DFT (LDA) gives Ni₁₂AlSi₃ (space group P4/mmm) a density of states within about 0.4 eV of the Fermi energy of 0.776 states/eV per atom.
DFT (r2SCAN) predicts that Cs₂RhF₆ (space group P3̄m1) has a formation energy per atom of -2.48 eV atom⁻¹.